Calculated properties

compound  system  theory  remark  vertical defect level above the valence band edge of amorphous InGa₃Zn₂O₈, charge state -1 to -2 [eV]  lattice relaxation energy following the vertical -1 → -2 transition [eV]  ΔQ = (Σ m_i ΔR_i²)^½ between charge states -1 and -2 [amu^½ Å]
interstitial O near the a-HfO₂/a-InGa₃Zn₂O₈ interface  site in a-HfO₂ at 0.7 Å from interface no. 1, bound to 2 O in the +2 state and to 2 Hf plus 2 Zn in the -2 state  HSE06 hybrid DFT  one site in one model; a metastable level; includes a wider rearrangement of the stack; this method missed its lab check; includes rebonding  3.41  1.86  9.4